DFT results

Formula; System; Method; Remark; Vacuum-referenced VBM of the slab's upper half [eV]; E_LUMO − E_vac for the upper half of the slab [eV]
GaN(10-10) terminated by one NH2 per top Ga and one H per top N, after NH2→F substitution of 6.1 per nm²; 0.99 nm² supercell; HSE06//r2SCAN+rVV10; -; -8.67; -4.83
C(100)-(2×1):H diamond, one H per dimer atom, loaded with 4.0 adsorbed HF per nm²; 1.01 nm² supercell; HSE06//r2SCAN+rVV10; "a rebuilt layer, which a real surface needn't reach; r2SCAN+rVV10 missed its lab check on level shifts"; -5.73; -0.91